DFT results

the Σ5 (210)[001] symmetric tilt coincidence-site-lattice boundary in CsCl-type NiAl with Si occupying the Al site (0.73 nm² per solute atom) was studied in DFT-PBEsol (remark: not checked against measurements), where its segregation energy from a substitutional site in bulk NiAl (negative if bound) (most stable site) equals -0.24 eV.